DFT results

formula  symmetry  case  functional  result
K4ZnBi2  R-3m, No. 166  temperature: 600, bands: hse06, carriers: holes, doping: 19  AMSET without the carriers' screening of phonons (r²SCAN's bands fitted to HSE06's, with spin-orbit coupling)  AMSET thermopower at 600 K for 10¹⁹ cm⁻³ hole doping 415 μV/K; maximum p-type power factor at 600 K from AMSET 1.8 μW/(cm K²); maximum p-type power factor along the best axis at 600 K from AMSET 2.6 μW/(cm K²); AMSET p-type PF_best/PF_worst at 600 K and the optimal doping for the best axis 17.8; figure of merit zT at 600 K and optimal hole doping, using an assumed value of κl 0.11
BiIrTe  P213, No. 198  temperature: 600, bands: hse06, carriers: holes, doping: 19  AMSET without the carriers' screening of phonons (r²SCAN's bands fitted to HSE06's, with spin-orbit coupling)  AMSET thermopower at 600 K for 10¹⁹ cm⁻³ hole doping 392 μV/K
YInSe2  R-3m, No. 166  temperature: 600, bands: hse06, carriers: holes, doping: 19  AMSET without the carriers' screening of phonons (r²SCAN's bands fitted to HSE06's, with spin-orbit coupling)  AMSET thermopower at 600 K for 10¹⁹ cm⁻³ hole doping 218 μV/K; maximum p-type power factor at 600 K from AMSET 3.0 μW/(cm K²); maximum p-type power factor along the best axis at 600 K from AMSET 5.0 μW/(cm K²); AMSET p-type PF_best/PF_worst at 600 K and the optimal doping for the best axis 2.5; figure of merit zT at 600 K and optimal hole doping, using an assumed value of κl 0.15
CuAu2TaTe4  P-42m  temperature: 600, bands: hse06, carriers: holes, doping: 19  AMSET without the carriers' screening of phonons (r²SCAN's bands fitted to HSE06's, with spin-orbit coupling)  AMSET thermopower at 600 K for 10¹⁹ cm⁻³ hole doping 323 μV/K
Lu3YC3  R3c, No. 161  temperature: 600, bands: hse06, carriers: holes, doping: 19  AMSET without the carriers' screening of phonons (r²SCAN's bands fitted to HSE06's, with spin-orbit coupling)  AMSET thermopower at 600 K for 10¹⁹ cm⁻³ hole doping 293 μV/K; maximum p-type power factor at 600 K from AMSET 14.6 μW/(cm K²); maximum p-type power factor along the best axis at 600 K from AMSET 15.0 μW/(cm K²); AMSET p-type PF_best/PF_worst at 600 K and the optimal doping for the best axis 1.1; figure of merit zT at 600 K and optimal hole doping, using an assumed value of κl 0.48
Au3TaTe4  P-43m, No. 215  temperature: 600, bands: hse06, carriers: holes, doping: 19  AMSET without the carriers' screening of phonons (r²SCAN's bands fitted to HSE06's, with spin-orbit coupling)  AMSET thermopower at 600 K for 10¹⁹ cm⁻³ hole doping 318 μV/K; maximum p-type power factor at 600 K from AMSET 23.0 μW/(cm K²); maximum p-type power factor along the best axis at 600 K from AMSET 23.0 μW/(cm K²); AMSET p-type PF_best/PF_worst at 600 K and the optimal doping for the best axis 1.0; figure of merit zT at 600 K and optimal hole doping, using an assumed value of κl 0.87
GeAsTe3  R-3, No. 148  temperature: 600, bands: hse06, carriers: holes, doping: 19  AMSET without the carriers' screening of phonons (r²SCAN's bands fitted to HSE06's, with spin-orbit coupling)  AMSET thermopower at 600 K for 10¹⁹ cm⁻³ hole doping 435 μV/K; maximum p-type power factor at 600 K from AMSET 13.6 μW/(cm K²); maximum p-type power factor along the best axis at 600 K from AMSET 13.9 μW/(cm K²); AMSET p-type PF_best/PF_worst at 600 K and the optimal doping for the best axis 1.0; figure of merit zT at 600 K and optimal hole doping, using an assumed value of κl 0.61
YInN2  R-3m, No. 166  temperature: 600, bands: hse06, carriers: holes, doping: 19  AMSET without the carriers' screening of phonons (r²SCAN's bands fitted to HSE06's, with spin-orbit coupling)  AMSET thermopower at 600 K for 10¹⁹ cm⁻³ hole doping 480 μV/K; maximum p-type power factor at 600 K from AMSET 28.9 μW/(cm K²); maximum p-type power factor along the best axis at 600 K from AMSET 33.8 μW/(cm K²); AMSET p-type PF_best/PF_worst at 600 K and the optimal doping for the best axis 1.7; figure of merit zT at 600 K and optimal hole doping, using an assumed value of κl 0.87
LaAsSe  Pnma, No. 62  temperature: 600, bands: hse06, carriers: holes, doping: 19  AMSET without the carriers' screening of phonons (r²SCAN's bands fitted to HSE06's, with spin-orbit coupling)  AMSET thermopower at 600 K for 10¹⁹ cm⁻³ hole doping 572 μV/K; maximum p-type power factor at 600 K from AMSET 7.7 μW/(cm K²); maximum p-type power factor along the best axis at 600 K from AMSET 12.9 μW/(cm K²); AMSET p-type PF_best/PF_worst at 600 K and the optimal doping for the best axis 2.9; figure of merit zT at 600 K and optimal hole doping, using an assumed value of κl 0.38
LiCuAsP3  P-1, No. 2  temperature: 600, bands: hse06, carriers: holes, doping: 19  AMSET without the carriers' screening of phonons (r²SCAN's bands fitted to HSE06's, with spin-orbit coupling)  AMSET thermopower at 600 K for 10¹⁹ cm⁻³ hole doping 396 μV/K; maximum p-type power factor at 600 K from AMSET 25.1 μW/(cm K²); maximum p-type power factor along the best axis at 600 K from AMSET 32.6 μW/(cm K²); AMSET p-type PF_best/PF_worst at 600 K and the optimal doping for the best axis 1.8; figure of merit zT at 600 K and optimal hole doping, using an assumed value of κl 0.94
BaAgP  P63/mmc, No. 194  temperature: 600, bands: hse06, carriers: holes, doping: 19  AMSET without the carriers' screening of phonons (r²SCAN's bands fitted to HSE06's, with spin-orbit coupling)  AMSET thermopower at 600 K for 10¹⁹ cm⁻³ hole doping 278 μV/K; maximum p-type power factor at 600 K from AMSET 11.6 μW/(cm K²); maximum p-type power factor along the best axis at 600 K from AMSET 16.3 μW/(cm K²); AMSET p-type PF_best/PF_worst at 600 K and the optimal doping for the best axis 7.6; figure of merit zT at 600 K and optimal hole doping, using an assumed value of κl 0.49
ordered CdSb0.25P0.75  Pc, No. 7  temperature: 600, bands: hse06, carriers: holes, doping: 19  AMSET without the carriers' screening of phonons (r²SCAN's bands fitted to HSE06's, with spin-orbit coupling)  AMSET thermopower at 600 K for 10¹⁹ cm⁻³ hole doping 355 μV/K; maximum p-type power factor at 600 K from AMSET 14.9 μW/(cm K²); maximum p-type power factor along the best axis at 600 K from AMSET 18.3 μW/(cm K²); AMSET p-type PF_best/PF_worst at 600 K and the optimal doping for the best axis 1.6; figure of merit zT at 600 K and optimal hole doping, using an assumed value of κl 0.59
AgCu3O2  Cmce, No. 64  temperature: 600, bands: hse06, carriers: holes, doping: 19  AMSET without the carriers' screening of phonons (r²SCAN's bands fitted to HSE06's, with spin-orbit coupling)  AMSET thermopower at 600 K for 10¹⁹ cm⁻³ hole doping 407 μV/K; maximum p-type power factor at 600 K from AMSET 7.8 μW/(cm K²); maximum p-type power factor along the best axis at 600 K from AMSET 9.3 μW/(cm K²); AMSET p-type PF_best/PF_worst at 600 K and the optimal doping for the best axis 1.3; figure of merit zT at 600 K and optimal hole doping, using an assumed value of κl 0.28
PbBiTe4  P-3m1, No. 164  temperature: 600, bands: hse06, carriers: holes, doping: 19  AMSET without the carriers' screening of phonons (r²SCAN's bands fitted to HSE06's, with spin-orbit coupling)  AMSET thermopower at 600 K for 10¹⁹ cm⁻³ hole doping 165 μV/K; maximum p-type power factor at 600 K from AMSET 14.1 μW/(cm K²); maximum p-type power factor along the best axis at 600 K from AMSET 16.4 μW/(cm K²); AMSET p-type PF_best/PF_worst at 600 K and the optimal doping for the best axis 1.7; figure of merit zT at 600 K and optimal hole doping, using an assumed value of κl 0.64
MgNb2Co3Sb3  Imm2, No. 44  temperature: 600, bands: hse06, carriers: holes, doping: 19  AMSET without the carriers' screening of phonons (r²SCAN's bands fitted to HSE06's, with spin-orbit coupling)  AMSET thermopower at 600 K for 10¹⁹ cm⁻³ hole doping 484 μV/K; maximum p-type power factor at 600 K from AMSET 16.6 μW/(cm K²); maximum p-type power factor along the best axis at 600 K from AMSET 42.5 μW/(cm K²); AMSET p-type PF_best/PF_worst at 600 K and the optimal doping for the best axis 18.8; figure of merit zT at 600 K and optimal hole doping, using an assumed value of κl 0.66
Tl2CuZnScTe4  R3m, No. 160  temperature: 600, bands: hse06, carriers: holes, doping: 19  AMSET without the carriers' screening of phonons (r²SCAN's bands fitted to HSE06's, with spin-orbit coupling)  AMSET thermopower at 600 K for 10¹⁹ cm⁻³ hole doping 310 μV/K; maximum p-type power factor at 600 K from AMSET 6.3 μW/(cm K²); maximum p-type power factor along the best axis at 600 K from AMSET 8.1 μW/(cm K²); AMSET p-type PF_best/PF_worst at 600 K and the optimal doping for the best axis 3.2; figure of merit zT at 600 K and optimal hole doping, using an assumed value of κl 0.30
cinnabar HgTe  P3121  temperature: 600, bands: hse06, carriers: holes, doping: 19  AMSET without the carriers' screening of phonons (r²SCAN's bands fitted to HSE06's, with spin-orbit coupling)  AMSET thermopower at 600 K for 10¹⁹ cm⁻³ hole doping 440 μV/K; maximum p-type power factor at 600 K from AMSET 7.5 μW/(cm K²); maximum p-type power factor along the best axis at 600 K from AMSET 9.2 μW/(cm K²); AMSET p-type PF_best/PF_worst at 600 K and the optimal doping for the best axis 2.3; figure of merit zT at 600 K and optimal hole doping, using an assumed value of κl 0.33
ordered Cd0.5Zn0.5Sb  Pca21, No. 29  temperature: 600, bands: hse06, carriers: holes, doping: 19  AMSET without the carriers' screening of phonons (r²SCAN's bands fitted to HSE06's, with spin-orbit coupling)  AMSET thermopower at 600 K for 10¹⁹ cm⁻³ hole doping 253 μV/K; maximum p-type power factor at 600 K from AMSET 14.6 μW/(cm K²); maximum p-type power factor along the best axis at 600 K from AMSET 21.6 μW/(cm K²); AMSET p-type PF_best/PF_worst at 600 K and the optimal doping for the best axis 2.4; figure of merit zT at 600 K and optimal hole doping, using an assumed value of κl 0.57
CaPb4Se5  I4/m, No. 87  temperature: 600, bands: hse06, carriers: holes, doping: 19  AMSET without the carriers' screening of phonons (r²SCAN's bands fitted to HSE06's, with spin-orbit coupling)  AMSET thermopower at 600 K for 10¹⁹ cm⁻³ hole doping 412 μV/K; maximum p-type power factor at 600 K from AMSET 20.3 μW/(cm K²); maximum p-type power factor along the best axis at 600 K from AMSET 30.5 μW/(cm K²); AMSET p-type PF_best/PF_worst at 600 K and the optimal doping for the best axis 2.0; figure of merit zT at 600 K and optimal hole doping, using an assumed value of κl 0.85
spinel AgIn5S8  -  temperature: 600, bands: hse06, carriers: holes, doping: 19  AMSET without the carriers' screening of phonons (r²SCAN's bands fitted to HSE06's, with spin-orbit coupling)  AMSET thermopower at 600 K for 10¹⁹ cm⁻³ hole doping 597 μV/K; maximum p-type power factor at 600 K from AMSET 11.6 μW/(cm K²); maximum p-type power factor along the best axis at 600 K from AMSET 11.6 μW/(cm K²); AMSET p-type PF_best/PF_worst at 600 K and the optimal doping for the best axis 1.0; figure of merit zT at 600 K and optimal hole doping, using an assumed value of κl 0.56
Cs2KBi  P63/mmc, No. 194  temperature: 600, bands: hse06, carriers: holes, doping: 19  AMSET without the carriers' screening of phonons (r²SCAN's bands fitted to HSE06's, with spin-orbit coupling)  AMSET thermopower at 600 K for 10¹⁹ cm⁻³ hole doping -278 μV/K; maximum p-type power factor at 600 K from AMSET 1.7 μW/(cm K²); maximum p-type power factor along the best axis at 600 K from AMSET 2.3 μW/(cm K²); AMSET p-type PF_best/PF_worst at 600 K and the optimal doping for the best axis 1.6; figure of merit zT at 600 K and optimal hole doping, using an assumed value of κl 0.10
Ag2GeTe2Se  Cmc21, No. 36  temperature: 600, bands: hse06, carriers: holes, doping: 19  AMSET without the carriers' screening of phonons (r²SCAN's bands fitted to HSE06's, with spin-orbit coupling)  AMSET thermopower at 600 K for 10¹⁹ cm⁻³ hole doping 470 μV/K
CsSnSb  P63mc, No. 186  temperature: 600, bands: hse06, carriers: holes, doping: 19  AMSET without the carriers' screening of phonons (r²SCAN's bands fitted to HSE06's, with spin-orbit coupling)  AMSET thermopower at 600 K for 10¹⁹ cm⁻³ hole doping 238 μV/K
Na2CuSb  Cmcm, No. 63  temperature: 600, bands: hse06, carriers: holes, doping: 19  AMSET without the carriers' screening of phonons (r²SCAN's bands fitted to HSE06's, with spin-orbit coupling)  AMSET thermopower at 600 K for 10¹⁹ cm⁻³ hole doping 331 μV/K; maximum p-type power factor at 600 K from AMSET 8.0 μW/(cm K²); maximum p-type power factor along the best axis at 600 K from AMSET 38.5 μW/(cm K²); AMSET p-type PF_best/PF_worst at 600 K and the optimal doping for the best axis 1000; figure of merit zT at 600 K and optimal hole doping, using an assumed value of κl 0.35